1. SrAgIn2Sn [I4mm]: PET-OMat-S (machine-learned potential) VRH shear modulus G 17.96 GPa, Hill-averaged Young's modulus 46.91 GPa, elastic constant C11 57.85 GPa, elastic constant C12 30.19 GPa, elastic constant C13 29.27 GPa, elastic constant C33 70.35 GPa
2. ordered Pt5In2.5Ga0.5 [#10]: PET-OMat-S (machine-learned potential) VRH shear modulus G 46.57 GPa, Hill-averaged Young's modulus 127.6 GPa, frequency of the highest optical mode at Γ in the computed cell 193.7 cm^-1, mixing energy relative to Pt5Ga3 and Pt5In3 in the Pbam structure -1.273 meV per atom, polycrystalline Poisson's ratio ν (Hill average) 0.370, polycrystalline P-wave velocity 3.778 km/s
3. KNa2Au3As2 [#166]: GGA-PBEsol VRH shear modulus G 15.46 GPa, Hill-averaged Young's modulus 40.40 GPa, elastic constant C11 54.42 GPa, elastic constant C12 25.68 GPa, elastic constant C13 22.86 GPa, elastic constant C33 61.67 GPa
4. ordered Zr0.5Ti0.5NiGe [#115]: MACE-MPA-0+D3(BJ) (machine-learned potential) VRH shear modulus G 75.69 GPa, Hill-averaged Young's modulus 195.3 GPa, mixing energy relative to TiNiGe and ZrNiGe in the F-43m structure 8.897 meV per atom, polycrystalline Poisson's ratio ν (Hill average) 0.290, polycrystalline P-wave velocity 5.987 km/s, polycrystalline transverse sound velocity 3.254 km/s
5. Lu6IrO12 [#148]: HSE VRH shear modulus G 71.62 GPa, Hill-averaged Young's modulus 187.1 GPa, elastic constant C11 248.8 GPa, elastic constant C12 130.7 GPa, elastic constant C13 103.9 GPa, elastic constant C33 273.7 GPa
6. TiPdNiAu [#119]: EAM (force field) VRH shear modulus G 34.57 GPa, Hill-averaged Young's modulus 95.64 GPa, elastic constant C11 159.9 GPa, elastic constant C12 126.5 GPa, elastic constant C13 126.0 GPa, elastic constant C33 154.2 GPa
7. Cu3Pd3In2SnSb [#6]: MACE-MPA-0 (machine-learned potential) VRH shear modulus G 21.80 GPa, Hill-averaged Young's modulus 60.39 GPa, frequency of the highest optical mode at Γ in the computed cell 210.5 cm^-1, polycrystalline Poisson's ratio ν (Hill average) 0.385, polycrystalline P-wave velocity 3.643 km/s, polycrystalline transverse sound velocity 1.575 km/s
8. GaS [#8]: r2SCAN+D3(BJ) VRH shear modulus G 22.83 GPa, Hill-averaged Young's modulus 56.45 GPa, polycrystalline Poisson's ratio ν (Hill average) 0.236
9. Ti8TaWCo6 [#139]: EAM (force field) VRH shear modulus G 42.71 GPa, Hill-averaged Young's modulus 116.1 GPa, frequency of the highest optical mode at Γ in the computed cell 299.8 cm^-1, mixing energy relative to Ti4WCo3 and Ti4TaCo3 in the P4/mmm structure -3.321 meV per atom, polycrystalline Poisson's ratio ν (Hill average) 0.359, polycrystalline P-wave velocity 5.057 km/s
10. Ta2TiNb3Pt2 [C2]: MACE-MPA-0 (machine-learned potential) VRH shear modulus G 87.45 GPa, Hill-averaged Young's modulus 232.6 GPa, frequency of the highest optical mode at Γ in the computed cell 207.7 cm^-1, mixing energy relative to Ta3Nb3Pt2 and Ti3Nb3Pt2 in the R32 structure -1.340 meV per atom, polycrystalline Poisson's ratio ν (Hill average) 0.330, polycrystalline P-wave velocity 5.136 km/s
11. Zn4C4PN7 [#1]: PET-OMAD-S (machine-learned potential) VRH shear modulus G 18.99 GPa, Hill-averaged Young's modulus 51.97 GPa, frequency of the highest optical mode at Γ in the computed cell 2086 cm^-1, mixing energy relative to ZnCN2 and ZnCP2 in the I-42d structure 18.50 meV per atom, polycrystalline Poisson's ratio ν (Hill average) 0.368, polycrystalline P-wave velocity 5.298 km/s
12. CaP2 [P21/m]: r²SCAN (remark: doubtful: the cells may differ in a second way, such as a distortion that only some of them made, so their differences needn't come from the stated change) VRH shear modulus G 36.60 GPa, Hill-averaged Young's modulus 91.05 GPa
13. ordered FeSi0.25Ge0.75 [#229]: MACE-MPA-0 (machine-learned potential) VRH shear modulus G 91.08 GPa, Hill-averaged Young's modulus 242.8 GPa, frequency of the highest optical mode at Γ in the computed cell 309.3 cm^-1, mixing energy relative to FeSi and FeGe in the Pm-3m structure 25.84 meV per atom, polycrystalline Poisson's ratio ν (Hill average) 0.333, polycrystalline P-wave velocity 6.498 km/s
14. Sc6Ru5 [#71]: MACE-MPA-0 (machine-learned potential) VRH shear modulus G 42.07 GPa, Hill-averaged Young's modulus 112.6 GPa, frequency of the highest optical mode at Γ in the computed cell 243.9 cm^-1, polycrystalline Poisson's ratio ν (Hill average) 0.338, polycrystalline P-wave velocity 5.134 km/s, polycrystalline transverse sound velocity 2.540 km/s
15. chalcopyrite AgGaTe2: GGA-PBEsol VRH shear modulus G 18.47 GPa, Hill-averaged Young's modulus 49.36 GPa, elastic constant C11 66.90 GPa, elastic constant C12 42.55 GPa, elastic constant C13 42.51 GPa, elastic constant C33 63.47 GPa
16. CaZn7O8 [P3m1]: GGA-PBEsol VRH shear modulus G 34.30 GPa, Hill-averaged Young's modulus 94.74 GPa, elastic constant C11 182.8 GPa, elastic constant C12 115.7 GPa
17. CsLiHgSe2 [#119]: PET-OMAD-S (machine-learned potential) VRH shear modulus G 13.47 GPa, Hill-averaged Young's modulus 33.93 GPa, elastic constant C11 50.65 GPa, elastic constant C12 10.36 GPa, elastic constant C13 15.02 GPa, elastic constant C33 31.98 GPa
18. ordered Mn3Ge0.5Sn0.25Si0.25 [#202]: SevenNet-0 (machine-learned potential) VRH shear modulus G 46.97 GPa, Hill-averaged Young's modulus 129.4 GPa, frequency of the highest optical mode at Γ in the computed cell 321.7 cm^-1, mixing energy relative to Mn6GeSi and Mn6GeSn in the Pm-3 structure -22.69 meV per atom, polycrystalline Poisson's ratio ν (Hill average) 0.377, polycrystalline P-wave velocity 5.376 km/s
19. Hf5ZrO6 [#174]: MACE-MPA-0 (machine-learned potential) VRH shear modulus G 48.14 GPa, Hill-averaged Young's modulus 131.8 GPa, frequency of the highest optical mode at Γ in the computed cell 476.5 cm^-1, mixing energy relative to ZrO and HfO in the P-62m structure -0.267 meV per atom, polycrystalline Poisson's ratio ν (Hill average) 0.369, polycrystalline P-wave velocity 4.457 km/s
20. InAu3Sn3 [#148]: SevenNet-0 (machine-learned potential) VRH shear modulus G 3.04 GPa, Hill-averaged Young's modulus 8.95 GPa, elastic constant C11 61.09 GPa, elastic constant C12 49.41 GPa, elastic constant C13 45.60 GPa, elastic constant C33 55.08 GPa
21. Mn4GaC2As [#187]: PET-OMat-S (machine-learned potential) VRH shear modulus G 61.35 GPa, Hill-averaged Young's modulus 165.6 GPa, elastic constant C11 289.0 GPa, elastic constant C12 146.2 GPa, elastic constant C13 139.8 GPa, elastic constant C33 232.3 GPa
22. CaAuZn2Ga [Fmm2]: PET-MAD-S 1.6 (machine-learned potential) VRH shear modulus G 17.92 GPa, Hill-averaged Young's modulus 49.62 GPa, polycrystalline Poisson's ratio ν (Hill average) 0.385, polycrystalline P-wave velocity 3.583 km/s, polycrystalline transverse sound velocity 1.551 km/s, elastic Debye temperature θ_D 193.8 K
23. W4Pt5Cu [#123]: MACE-MPA-0 (machine-learned potential) VRH shear modulus G 126.2 GPa, Hill-averaged Young's modulus 326.7 GPa, elastic constant C11 477.5 GPa, elastic constant C12 177.2 GPa, elastic constant C13 174.1 GPa, elastic constant C33 385.9 GPa
24. Ag6Cu [#71]: PET-OMat-S (machine-learned potential) VRH shear modulus G 19.11 GPa, Hill-averaged Young's modulus 53.57 GPa, polycrystalline Poisson's ratio ν (Hill average) 0.401, polycrystalline P-wave velocity 3.422 km/s, polycrystalline transverse sound velocity 1.389 km/s, elastic Debye temperature θ_D 182.0 K
25. ordered Hg0.2Zn0.1Cd0.7S0.4Se0.6 [#8]: Stillinger-Weber (force field) VRH shear modulus G 31.63 GPa, Hill-averaged Young's modulus 80.54 GPa, frequency of the highest optical mode at Γ in the computed cell 405.9 cm^-1, mixing energy relative to HgZn4S2Se3 and HgCd4S2Se3 in the R3m structure 3.497 meV per atom, polycrystalline Poisson's ratio ν (Hill average) 0.273, polycrystalline P-wave velocity 4.141 km/s
26. Sr3Al2MoO9 [#164]: GGA-PBEsol VRH shear modulus G 106.3 GPa, Hill-averaged Young's modulus 264.0 GPa, elastic constant C11 328.1 GPa, elastic constant C12 101.1 GPa
27. TiAuAl [#216]: GGA-PBEsol VRH shear modulus G 58.28 GPa, Hill-averaged Young's modulus 152.1 GPa, elastic constant C11 185.5 GPa, elastic constant C12 102.7 GPa, elastic constant C44 73.27 GPa, polycrystalline Poisson's ratio ν (Hill average) 0.305
28. ordered Cs0.25Rb0.75BrF [#38]: GGA-PBEsol VRH shear modulus G 8.06 GPa, Hill-averaged Young's modulus 21.41 GPa, frequency of the highest optical mode at Γ in the computed cell 293.3 cm^-1, mixing energy relative to RbBrF and CsBrF in the I4/mmm structure 5.057 meV per atom, polycrystalline Poisson's ratio ν (Hill average) 0.329, polycrystalline P-wave velocity 2.814 km/s
29. In2B2PAs3 [#8]: PET-OMat-S (machine-learned potential) VRH shear modulus G 38.80 GPa, Hill-averaged Young's modulus 99.56 GPa, polycrystalline Poisson's ratio ν (Hill average) 0.283, hardness (Vickers, empirical estimate) 5.859 GPa, polycrystalline P-wave velocity 4.947 km/s, polycrystalline transverse sound velocity 2.722 km/s
30. MgHg5SeTe5 [#8]: PET-OMat-S (machine-learned potential) VRH shear modulus G 13.38 GPa, Hill-averaged Young's modulus 35.38 GPa, polycrystalline Poisson's ratio ν (Hill average) 0.322
31. Ba2NiPd3P8 [#115]: PET-OMat-S (machine-learned potential) VRH shear modulus G 34.48 GPa, Hill-averaged Young's modulus 91.92 GPa, frequency of the highest optical mode at Γ in the computed cell 451.0 cm^-1, mixing energy relative to BaPd2P4 and BaNi2P4 in the I4/mmm structure 4.557 meV per atom, polycrystalline Poisson's ratio ν (Hill average) 0.333, polycrystalline P-wave velocity 5.028 km/s
32. Ge2HfTiO6 [R3m]: MACE-MPA-0 (machine-learned potential) VRH shear modulus G 37.34 GPa, Hill-averaged Young's modulus 99.55 GPa, elastic constant C11 204.6 GPa, elastic constant C12 108.9 GPa, elastic constant C13 51.50 GPa, elastic constant C33 119.6 GPa